Computed values

| compound | system | method | remark | intra-adsorbate Al–C bond length [Å] | intra-adsorbate Al–Cl bond length [Å] |
|---|---|---|---|---|---|
| Al(CH3)2Cl adsorbed on Al-terminated RuAl(100) precovered with 6.5 CH3 per nm² | 1.07 nm² cell | rev-vdW-DF2 | an adsorbed state may be short-lived | 1.96 | 2.15 |